Simulation summary

Compound; Symmetry; Case; Theory; Remark; Result
alpha-quartz SiO2; P3221; As on Si's site, net spin 0 μB at charge +1 and 1 μB at charge 0; r2SCAN + one-dimensional multiphonon theory with HSE06 coupling; "one charge is never the lowest (negative U); such values missed their lab check badly, and real capture can be far faster"; hole capture cross-section σ_p at room temperature via direct multiphonon emission, defect charge q = 0 before capture 1.5e-17 cm²
tin–platinum neutral-atom pair in isolation; -; lowest electronic state found, relative to the separated-atom limit; scalar-relativistic PBE0; not checked against measurements; "interatomic potential at 0.4 Å 8479.9 eV; interatomic potential at 0.45 Å 5900.7 eV; interatomic potential at 0.5 Å 4245.1 eV; interatomic potential at 0.6 Å 2355.5 eV; interatomic potential at 0.7 Å 1355.3 eV; interatomic potential at 0.8 Å 800.9 eV"
free-standing (010) slab of nonpolar orthorhombic (Pbcn) ZrO₂ with 6 cation layers; -; indices defined for lattice constants 5.0, 5.6, 5.2 Å, nothing adsorbed; r2SCAN+rVV10; "not checked against measurements; the Pbcn crystal isn't quite a minimum; the film left that phase as it relaxed, and what it became depends on the search"; "avg. bond length (cation layer no. 1 from the surface, top/bottom avg.) 2.057 Å; avg. bond length (cation layer no. 2 from the surface, top/bottom avg.) 2.119 Å; avg. bond length (cation layer no. 3 from the surface, top/bottom avg.) 2.140 Å"
gaseous FeCl2(CO)3⁺; -; sextet, cation of: tricarbonyldichloroiron; ωB97X-D3(BJ); a ground state's spin is unsure; "Fe(center)–Cl(ligand) distance 2.105 Å; distance from the Fe centre to the nearest ligand C atom 2.295 Å; maximum Fe–C distance (central atom to ligand) 2.333 Å; smallest C–Fe–C bond angle 84 °; maximum C–Fe–C valence angle 167 °; min ∠C-Fe-Cl 93 °"
Pd(111)/wz-ZnO(0001)/Pd(111) heterostructure under short-circuit conditions; -; single-domain film of 8 cation layers, abrupt interfaces, fcc-Pd coherently strained to the film; self-consistent HSE06 on r2SCAN+rVV10 geometries; "the same calculation in HSE06 missed its lab check; sensitive to spin; a band edge is near the Fermi level in r2SCAN+rVV10, so carriers may spill into the film; a hybrid is unreliable in the metal"; "n-type Schottky barrier with polarisation pointing away from the interface 0.75 eV; n-type Schottky barrier with polarisation pointing towards the interface 0.99 eV; hole SBH at the interface on the tail side of the polarization vector 1.80 eV; φ_Bp at the interface where P points from the film into the electrode 1.56 eV"
gaseous HfCl3(NiPr2)⁺; -; doublet, cation of: trichloro(diisopropylamido)hafnium; ωB97X-D3(BJ); -; "Hf partial atomic charge (Hirshfeld) 0.72 e; q_Hirshfeld per Cl atom -0.10 e; Hirshfeld charge on the diisopropylamido ligand 0.58 e; Hirshfeld N_α − N_β for the Hf atom 0.04; per-atom Cl Hirshfeld spin population 0.00; Hirshfeld spin population on the diisopropylamido ligand 0.94"
gaseous MoHF2; -; name: difluorohydridomolybdenum; r2SCAN-D4//ωB97X-D3(BJ); not checked against measurements; "vertical ionization potential 9.20 eV; adiabatic ionisation potential (AIP) 8.90 eV; vertical electron affinity EA_v 0.73 eV; adiabatic electron affinity (AEA) 1.30 eV; anion vertical detachment energy 2.06 eV"
gas-phase reaction [Sr(acac)2]2 → 2 Sr(acac)2; -; acac: acetylacetonato; PBE0-D3(BJ); not checked against measurements; "heat of dissociation at 298 K 168.0 kJ mol⁻¹; reaction entropy at 298 K and 1 bar 183 J/(mol K)"
initially bare W(110), then modified (added O: 7.1 per nm²); -; recoil ejection of O from the surface, kick along the outward normal to the O atom, which has 3 O-W bonds to the surface and is outermost, 0.85 nm² cell at 0 K, one trajectory after a recoil of 7.773 eV; r2SCAN molecular dynamics; -; "elevation of O relative to its starting height at an elapsed time of 5.77 fs 0.54 Å; elevation of O relative to its starting height at an elapsed time of 12.93 fs 1.06 Å; elevation of O relative to its starting height at an elapsed time of 23.18 fs 1.58 Å; elevation of O relative to its starting height at an elapsed time of 34.53 fs 2.02 Å; elevation of O relative to its starting height at an elapsed time of 51.78 fs 2.53 Å"
aluminum cluster (n = 6) on a bare TiN(100) substrate; -; no reaction with the surface; r2SCAN+rVV10; this method missed its lab check; energy of the heaped or upright form less the flat-lying form 0.66 eV
gas-phase reaction BiH2Ph → BiH + C6H6; -; -; PBE0-D3(BJ); "not checked against measurements; the products need a change of spin"; "enthalpy of activation at 298 K (one step) 110.9 kJ mol⁻¹; entropy change from reactants to transition state at 298 K and 1 bar, one step -9 J/(mol K)"
[Ru(C₉H₆NO)(H₂O)₄]²⁺(aq); -; "octahedral, doublet, ligand bound by 1 phenolic O and 1 ring N; ligand, in any protonation state: 8-hydroxyquinolinate"; ωB97M-V/SMD//B3LYP-D4 with no outer waters; -; "HOMO energy -8.271 eV; lowest unoccupied MO energy (orbital may be spatially diffuse) -1.327 eV; ΔG_solv (implicit solvent) -871.5 kJ mol⁻¹; total dipole moment (COM origin) 19.67 D"
interstitial O near the interface of amorphous Al2O3 on amorphous InGaZnO4; -; 5.3 Å into the amorphous InGaZnO4 from interface 2, bonded to 1 Ga + 1 O + 1 Zn at charge +2, bonded to 1 Ga + 2 In at charge -2; HSE06 hybrid DFT; "one site in one model; a metastable level; not converged with the cell's size; its depth differs with its charge; this method missed its lab check"; "(-1/-2) charge transition level above the VBM of amorphous InGaZnO₄ 1.52 eV; thermodynamic transition level (-1/-2), energy below the conduction band minimum of amorphous InGaZnO₄ 1.10 eV; (-1/-2) charge transition level above the VBM of amorphous Al₂O₃ 1.45 eV; thermodynamic transition level (-1/-2), energy below the conduction band minimum of amorphous Al₂O₃ 3.99 eV"
breaking of the Si-C bond in a cluster model of SiC or SiCO, Si(OH)₃-CH₂SiH₃, through acid hydrolysis with H₃O⁺ in water; -; 1 further explicit water, etchant at 1 mol/L, dissociative path; ωB97M-V/SMD//B3LYP-D4; "this method missed its lab check; with so few waters the separated reactants lie too high, so the etchant seems too reactive"; "overall free-energy barrier ΔG‡ (25 °C, largest climb from the reactants or any earlier minimum) 152.0 kJ mol⁻¹; log10 of the reaction rate per bond in 1/s from the Eyring equation at 25 °C with 1 M etchant -13.8; log10 of the dilute-limit bimolecular TST rate constant per bond in M⁻¹ s⁻¹ at 25 °C -13.8"
SiCl₂OH* dissociation to SiCl₂* + OH* on Mo₃Si(110)-Si; -; -; harmonic transition-state theory on RPBE//rev-vdW-DF2; -; "base-10 logarithm of the forward reaction rate constant in s⁻¹ at 200 °C 5.7; base-10 logarithm of the forward reaction rate constant in s⁻¹ at 300 °C 6.9; base-10 logarithm of the forward reaction rate constant in s⁻¹ at 400 °C 7.7; log10 of the reverse rate coefficient in s⁻¹ per surface site at 300 °C, for unit coverages of the reacting species 9.0"
one Cs adatom on free-standing monolayer 1H-MoS₂ with a 21.8° pentagon-heptagon tilt boundary containing Mo-Mo bonds; -; -; HSE06+rVV10 on r2SCAN+rVV10 geometries; not checked against measurements; penetration barrier through the sheet from the landing site 7.00 eV
gas-phase reaction HfCl4 + Si(NH2)(OSiH3)3 → Hf(NH2)Cl3 + SiCl(OSiH3)3; -; "second reactant: a molecular model of an amino group on oxide; surface modeled: silicon oxynitride"; r2SCAN-D4//ωB97X-D3(BJ); "not checked against measurements; the pair has a much lower bound form, so the molecule may stay on the site instead"; ΔH_rxn at 298 K 46.8 kJ mol⁻¹
3C-silicon carbide; -; Cᵢ center, energetically preferred configuration in each charge state; DD-r2SCAN; "the spin is unsure; not checked against measurements"; "relaxation volume ΔV_rel of the 0 charge state 13.2 Å3; minimum dE_f/dε over defect orientations for biaxial tensile strain in the (001) plane, charge state 0 -339 meV/%; max. slope of formation energy vs. (001) biaxial tensile strain across orientational variants of the defect, charge 0 -101 meV/%; strain sensitivity of the defect formation energy under [110] uniaxial tensile stress, signed minimum over orientations (q = 0) -180 meV/%; rate of change of the formation energy with uniaxial-stress tensile strain along [110], q = 0, highest value over orientations -53 meV/%"
uncovered (111) face of CoSi₂ with a terminal silicon–cobalt–silicon trilayer; -; "surface Co atom (bonded to H and 7 Si; 0.5 Å below the adsorbate-free surface's top heavy atom) beside adsorbed atomic H, surface coverage 0.91 nm⁻²"; r2SCAN ΔSCF on r2SCAN+rVV10 geometries; "its lab check passed, but had no case like this; its calibration, in a metal, may not carry over"; Co 2p3/2 core-electron binding energy (CEBE) from E_F on a scale anchored to one measured line 778.41 eV
rhombohedral aluminium fluoride; -; In_Al center; HSE06 hybrid DFT; this charge state isn't settled; "nearest-neighbour In–F distance, charge state 0 2.01 Å; Δr(In) from the lattice site, q = 0 0.01 Å; nearest-neighbour In–F distance, charge state -1 2.16 Å; Δr(In) from the lattice site, q = -1 0.22 Å; nearest-neighbour In–F distance, charge state -2 2.19 Å; Δr(In) from the lattice site, q = -2 0.67 Å"
polar orthorhombic (Pca21) HfO₂ with Ca on 3.12% of the cation sites and compensating vacancies on 1.56% of the O sites; -; ε = -3% (biaxial), (001) film, Hf₃₁CaO₆₃ SQS supercell, uniform P reversal, spacer and polar layers trading places; HSE06 on r2SCAN+rVV10 geometries; -; theoretical VBM–CBM gap (at the transition state) 5.54 eV
molybdenum–xenon neutral-atom pair in isolation; -; b = 0 trajectory on the lowest electronic state found, as a function of relative translational energy; scalar-relativistic ωB97M-V; not checked against measurements; "distance of closest approach at 1 eV 2.543 Å; distance of closest approach at 3 eV 2.206 Å; distance of closest approach at 10 eV 1.872 Å; distance of closest approach at 30 eV 1.582 Å; distance of closest approach at 100 eV 1.265 Å; distance of closest approach at 300 eV 0.981 Å"
amorphous In-Ga-Zn oxide (In:Ga:Zn = 3:1:2); -; "O atom (neighbours Ga at 1.90 Å (which has 4 O), Zn at 2.11 Å (4 O), In at 2.25 Å (5 O), In at 2.26 Å (6 O); 2.52 Å from the defect) at an O vacancy holding one H (charge -1; as H on metal; the missing O was bonded to 2 In, 1 Ga and 1 Zn; nearest metals Zn at 1.9 Å, Ga at 2.0 Å, In at 2.1 Å, In at 2.4 Å and Ga at 3.4 Å)"; r2SCAN meta-GGA; "such values missed their lab check; a learned potential made the glass; it may ionize in a larger cell; metals trap two of the electrons, and in HSE06 such forms are almost never as stable as charge +1"; "¹⁷O C_Q 1.42 MHz; asymmetry η_Q of the quadrupole coupling tensor 0.83"
reaction Rh(CH2CHCHCH2)(Cp)* → Rh(CH2CHCHCH2)* + (Cp)* on Rh(111); -; -; harmonic transition-state theory on rev-vdW-DF2; "this method missed its lab check on barriers; the saddle has no imaginary mode on a rigid slab"; "base-10 logarithm of the forward reaction rate constant in s⁻¹ at 200 °C 12.3; base-10 logarithm of the forward reaction rate constant in s⁻¹ at 300 °C 12.3; base-10 logarithm of the forward reaction rate constant in s⁻¹ at 400 °C 12.3; log10 of the reverse rate coefficient in s⁻¹ per surface site at 300 °C, for unit coverages of the reacting species 7.4; base-10 logarithm of the reactive sticking coefficient at 300 °C 0.0"